First-principles data

| formula | symmetry | method | theoretical smallest direct gap [eV] |
|---|---|---|---|
| monoclinic InSH | Pm, no. 6 | rev-vdW-DF2 | 1.659 |